First-principles data

formula	symmetry	theory	bulk modulus [GPa]	lab value
Ni (nickel)	-	DFT-PBEsol	231	bulk modulus 186 GPa (300 K)
monoclinic HfVS₄	Pc	PET-OMat-S (machine-learned potential)	89	-
CdAs	P63/mmc	PET-OMAD-S (machine-learned potential)	69	-
orthorhombic In₆NP₅	C222	SevenNet-0 (machine-learned potential)	58	-